orthorhombic MgCaBaSbP (space group No. 36), T = 600 K / r2SCAN+rVV10 / lattice thermal conductivity (a): 1.9 W/(m K) / lattice thermal conductivity (b): 1.1 W/(m K) / lattice thermal conductivity (c): 1.1 W/(m K)
rhombohedral LuKS2 (space group No. 166), mobile holes (h⁺) / HSE06 + SOC / Seebeck coefficient at 300 K (doping 1e+18 per cm³): 479 μV/K / Seebeck coefficient at 300 K (doping 1e+19 per cm³): 288 μV/K / Seebeck coefficient at 300 K (doping 1e+20 per cm³): 137 μV/K / Seebeck coefficient at 300 K (doping 1e+21 per cm³): 45 μV/K
Sr3UO6 (space group P21/c) / DFT-r2SCAN / vibrational free energy (50 K): 50 meV/atom / vibrational free energy (100 K): 47 meV/atom / vibrational free energy (200 K): 33 meV/atom / vibrational free energy (298 K): 10 meV/atom / vibrational free energy (600 K): -98 meV/atom / vibrational free energy (1000 K): -300 meV/atom
trigonal MgBaO2 (space group No. 152) / DFT-r2SCAN / vibrational free energy (50 K): 55 meV/atom / vibrational free energy (100 K): 52 meV/atom / vibrational free energy (200 K): 39 meV/atom / vibrational free energy (298 K): 18 meV/atom / vibrational free energy (600 K): -85 meV/atom / vibrational free energy (1000 K): -278 meV/atom
CuTe2Br (space group P21/c) / r2SCAN + SOC (remark: The undoped crystal's own electrons and holes change the coefficient by 10 μV/K or more up to 10¹⁸ per cm³ at 600 K and up to 10²⁰ at 900 K, and the second set's often at heavier doping and lower temperature too. Those values, of which some even have their sign reversed, hang on the gap, and on giving electrons and holes the same relaxation time. r2SCAN usually makes a gap too narrow. HSE06 gives these bands a gap of 1.25 eV) / undoped Seebeck coefficient (best conducting, 600 K): -505 μV/K / undoped Seebeck coefficient (best conducting, 900 K): -384 μV/K / undoped Seebeck coefficient (second, 600 K): -243 μV/K / undoped Seebeck coefficient (second, 900 K): -196 μV/K / undoped Seebeck coefficient (third, 600 K): 133 μV/K / undoped Seebeck coefficient (third, 900 K): 66 μV/K
Al11O15N (space group P1), at 600 K / DFT-r2SCAN / lattice thermal conductivity (a): 12 W/(m K) / lattice thermal conductivity (b): 13 W/(m K) / lattice thermal conductivity (c): 12 W/(m K)
monoclinic W2Sr3O9 (space group No. 15), negative charge carriers (e⁻) / HSE06 + SOC / Seebeck coefficient at 300 K (doping 1e+18 per cm³): -521 μV/K / Seebeck coefficient at 300 K (doping 1e+19 per cm³): -325 μV/K / Seebeck coefficient at 300 K (doping 1e+20 per cm³): -147 μV/K / Seebeck coefficient at 300 K (doping 1e+21 per cm³): -49 μV/K
FeB-type NiY / DFT-r2SCAN / electron phonon coupling lambda: 0.37 / three lowest branches share of lambda: 31 % / superconducting temperature: 0.12 K / superconducting temperature anisotropic: 0.13 K / superconducting temperature by McMillan's formula: 0.15 K / superconducting temperature by Allen and Dynes formula: 0.15 K
rhombohedral Al4PdYGe2 (space group No. 166) / DFT-r2SCAN / phonon energy below which half of the resistivity at 77 K lies: 17 meV
rhombohedral AlCuP2S6 (space group No. 146), T = 600 K / r2SCAN+rVV10 / median speed (heat carriers along the worst direction): 1.8 km/s / median lifetime (heat carriers along the worst direction): 8.9 ps
tetragonal Zr3PbO8 (space group No. 121) / DFT-r2SCAN / refractive indices for light polarised (across c): 2.396 / refractive indices for light polarised (along c): 2.239
monoclinic V6O5F19 (space group No. 8) / r2SCAN+U+rVV10 and HSE06 / highest polar longitudinal frequency: 1086 cm-1